[RPBE + dilute-defect thermodynamics] OsSi (osmium monosilicide) [Pm-3m], 0.2 at.% Os-rich (remark: the same calculation in r2SCAN missed its lab check on diffusion in compounds): effective activation energy for Os vacancy-mediated diffusion at 300 °C (formation + migration) = 6.10 eV, effective activation energy for Si vacancy-mediated diffusion at 300 °C (formation + migration) = 1.88 eV, effective activation energy for diffusion via the Si antisite-vacancy pair at 300 °C (formation + migration) = 9.00 eV, effective activation energy for diffusion via the Si interstitial at 300 °C (formation + migration) = 7.07 eV